When a neutral Mo interstitial in Mo2S3Se [P3m1] (24-atom cell) is calculated with rev-vdW-DF2, the largest shift of a host atom is 0.981 Å.

We ran GGA-PBEsol on the neutral silicon self-interstitial in SiGe7 [Cmm2] (under -1% of biaxial strain in the (110) plane, 32-atom cell) and found that its largest shift of a host atom is 2.371 Å.

We ran GGA-PBE on a neutral interstitial nitrogen atom in marcasite-type ruthenium diantimonide (under +0.8% of biaxial strain in the (001) plane, 24-atom cell) and found that its largest shift of a host atom is 0.520 Å.

We ran GGA-PBEsol on a neutral interstitial boron atom in TaSiAs [P4/nmm] (under +1% of biaxial strain in the (001) plane, 24-atom cell) and found that its largest shift of a host atom is 0.307 Å.

We ran r²SCAN on the neutral cadmium self-interstitial in defect chalcopyrite cadmium indium selenide [I-4] (35-atom cell) and found that its largest shift of a host atom is 0.296 Å.

We ran GGA-PBEsol on the neutral titanium self-interstitial in Hf2ZrTiO8 [P-42m] (24-atom cell) and found that its largest shift of a host atom is 0.118 Å.

When the neutral indium self-interstitial in In3NAs2 [P3m1] (24-atom cell) is calculated with GGA-PBEsol, the largest shift of a host atom is 1.071 Å.

When the neutral cobalt self-interstitial in CoNi3Si8 [Pmmm] (24-atom cell) is calculated with GGA-PBEsol, the largest shift of a host atom is 2.603 Å.

We ran GGA-PBE on a neutral interstitial hydrogen atom in WIr3O8 [Cmmm] (24-atom cell) and found that its largest shift of a host atom is 0.302 Å.

We ran GGA-PBE on a neutral Y interstitial in Y10Ge3Si3 [P-62m] (32-atom cell) and found that its largest shift of a host atom is 1.014 Å.

We ran r²SCAN on a neutral interstitial hydrogen atom in lithium (Li) [Im-3m] (54-atom cell) and found that its largest shift of a host atom is 0.342 Å.

When a neutral H interstitial in ferroelectric LiNbO3 [R3c] (40-atom cell) is calculated with GGA-PBE, the largest shift of a host atom is 0.268 Å.